DFT results

* TiMoSi2C4 (P3m1): PET-OMat-S (machine-learned potential) cell volume per atom 11.8 Å3/atom
* LaZr2Sn (Cmcm, No. 63): MACE-MPA-0 (machine-learned potential) Hill-averaged shear modulus GH 26.03 GPa, aggregate Young's modulus Y (VRH) 68.68 GPa, νH 0.319, polycrystalline longitudinal elastic wave velocity vl 3.868 km s⁻¹, aggregate shear-wave velocity VS 1.993 km s⁻¹, Debye temperature ΘD from the average sound velocity 219.1 K
* LaFe2C2 (I4/mmm, No. 139): r2SCAN second-order elastic constant C33 236.5 GPa, second-order elastic constant C44 58.10 GPa, νH 0.281, polycrystalline longitudinal elastic wave velocity vl 6.104 km s⁻¹, aggregate shear-wave velocity VS 3.368 km s⁻¹, Debye temperature ΘD from the average sound velocity 483.9 K
* Zr3TiO8 (Pmm2, No. 25): PBEsol ΔEf -3.39 eV per atom
* RhCo6Pd (P-6m2, No. 187): PBEsol+DMFT largest lasting magnetic moment of any d shell in the paramagnetic regime 0.990 μ_B, largest instantaneous d-shell moment m_inst 1.697 μ_B, quasiparticle mass enhancement factor m*/mb 2.436
* Au4In3Sn2Sb (P3m1): SevenNet-l3i5 (machine-learned potential) ΔEf -0.18 eV per atom
* ScFeC2 (Amm2): LDA cell volume per atom 9.9 Å3/atom
* TeBr (P-1): PET-OMAD-S+D3(BJ) (machine-learned potential) cell volume per atom 29.0 Å3/atom
* FePtPdNi5 (P4/mmm, No. 123): PBEsol unit cell dimension a 3.672 Å, lattice parameter c 6.953 Å, ρ_calc 11.53 g/cm^3, average nearest-neighbor distance ⟨dNN⟩ 2.481 Å
* Fr2AsOF5 (I4mm), -0.8% uniaxial strain along [110]: r²SCAN+D4 effective mass of electrons 0.66 m0
* GeI4 (tetraiodogermane) (C2/c, No. 15): PBEsol+D3(BJ) calculated Eg 1.85 eV
* ScAl3N4 (R3m, No. 160), -2.25% (11-20) biaxial strain, out-of-plane dimension fixed: PBEsol reciprocal of the direction-averaged inverse hole effective mass 1.075 m0, strain energy per atom 16.99 meV/atom, avg. in-plane stress (+ = tension) -10.81 GPa
* CrMoP2 (P-6m2, No. 187), ordered P-6m2 structure with 19% unlike-atom pairs: r2SCAN ρ_calc 6.532 g/cm^3, average nearest-neighbor distance ⟨dNN⟩ 2.363 Å, unit cell dimension a 3.166 Å, lattice parameter c 24.59 Å
* Rh3Ni2 (R-3m, No. 166): SevenNet-l3i5 (machine-learned potential) cell volume per atom 13.2 Å3/atom
* C4H6O2Te2 (P-1, No. 2): rVV10 (remark: without LO-TO splitting) highest optical phonon frequency at Γ 3068 cm⁻¹
* In2Al2PSb3 (P4mm, No. 99): PET-OMAD-S (machine-learned potential) min. optical phonon freq. at Γ (imag. as negative) -136.0 cm⁻¹
* TiSnS2Se2 (C2/m, No. 12): rVV10 B0 37 GPa
* CoInGe (P4/nmm, No. 129): MACE-MPA-0 (machine-learned potential) B0 72 GPa
* ZrPtS4 (P2/m, No. 10), +2% equibiaxial strain in (100): r²SCAN+D3(BJ) reciprocal of the direction-averaged inverse hole effective mass 0.716 m0, strain energy per atom 7.268 meV/atom, avg. in-plane stress (+ = tension) 2.836 GPa
* C10H8Br2Cl2N2Pt (P-1), at 2 GPa: rVV10 min. optical phonon freq. at Γ (imag. as negative) 48.25 cm⁻¹
* VS2 (vanadium(IV) sulfide) (Fmm2, No. 42): r²SCAN-L D(E) averaged from about 0.2 eV below to about 0.2 eV above EF 0.325 states/eV per atom, average Fermi velocity 1.482 10⁵ m/s, spin polarization near EF -68.37 %, highest spin moment of any atom 0.920 μ_B
* VPdS2 (P-6m2): PBEsol B0 131 GPa
* In2AlN3 (P3m1, No. 156), +1.5% uniaxial deformation along [0001]: LAK effective mass of electrons 0.13 m0
* Y5ScFe2O2 (Amm2, No. 38): r2SCAN calculated Eg 0.00 eV